{"formula": "monolayer antimonene on PtTe2", "xc": "r2SCAN+rVV10", "unrelaxed work of separation [J/m²]": 0.334, "spacing [Å]": 3.041, "work function of the contact [eV]": 4.429, "change of vacuum level on adding the sheet [eV]": -0.094}